Computed values

Crystal; Space group; Case; Method; Surface formation energy [J m⁻²]
Ni-Cu-Al compound NiCu4Al5; P4/mmm, #123; (110) surface, film 8.3 angstroms in thickness; PET-OMat-S (machine-learned potential); 1.07